compound	symmetry	system	method	remark	formation energy [eV per atom]	lab value
cubic perovskite SrSiO3	-	-	PBEsol	-	-2.92	SrSiO3 (C2/c): formation enthalpy -1633.9 kJ/mol (298 K)
ordered Hf0.5Ti0.5Ag	P2_1/m, No. 11	superlattice, 2/2 stacking	MACE-MPA-0 (machine-learned potential)	doubtful: it relaxed to a cell whose proportions differ from the given one's by over 8%	-0.07	-
NbHfSi	Ima2, No. 46	-	HSE06	doubtful: it includes the strain energy of another functional's geometry	-0.75	-
Ga2CuCo2Ti	Amm2, No. 38	-	PBEsol	-	-0.32	-
FeMn4	I4/m, No. 87	-	rMS-RPBEl	doubtful: it includes the strain energy of another functional's geometry	0.21	-
AlReSi	P4/nmm, No. 129	-	BLYP	-	-0.31	-
A15 Mo3Ge	Pm-3n, No. 223	-	PBEsol	-	-0.21	formation enthalpy -21 kJ/mol
Heusler TiFe2Si	-	-	r2SCAN	-	-0.54	-
MoVHf8	P2/m, No. 10	superlattice, 1/1 stacking	MACE-MPA-0 (machine-learned potential)	-	0.09	-
AgCuAuI2Br2	C2	1 + 1 superlattice	WC	-	-0.25	-
Ni3PtFeMn	Pmmm, No. 47	superlattice, 1/1 stacking	OFR2	doubtful: it includes the strain energy of another functional's geometry	-0.05	-
W2TiTa	P4/mmm, No. 123	superlattice, 1/1 stacking	RPA@r2SCAN	-	0.04	-
InBiSe2	R-3m	-	HSE06	-	-0.39	-
VGa2PO8	P-4, No. 81	superlattice, 2/2 stacking	HSE06	-	-2.28	-
Cu2Ir2RuAgNb2	Pmmm, No. 47	superlattice, 1/1 stacking	mBEEF	doubtful: it includes the strain energy of another functional's geometry	-0.09	-
Ir2GaGe	P21/c	2 + 2 superlattice	PBEsol	-	-0.32	-
VNbC2	P4/mmm, No. 123	superlattice, 1/1 stacking	LDA	-	-0.51	-
Mg4Ca2Se3S3	P2/m, No. 10	superlattice, 1/1 stacking	r2SCAN	-	-1.80	-
KRuO3	Pm-3m	-	PBEsol	-	-1.28	-
Rh3Ir3Hf4	Cmmm, No. 65	superlattice, 1/1 stacking	r2SCAN	-	-0.85	-
GaAu2	Pnma, No. 62	-	PBEsol	-	-0.15	-
PtPdTe2	P-3m1, No. 164	superlattice, 1/1 stacking	rev-vdW-DF2	doubtful: it includes the strain energy of another functional's geometry	-0.17	-
Lu4Sb2BiAs	R-3m	2 + 2 superlattice	PBEsol	-	-1.05	-
TaZrInGa	P4mm	-	PBEsol	-	-0.23	-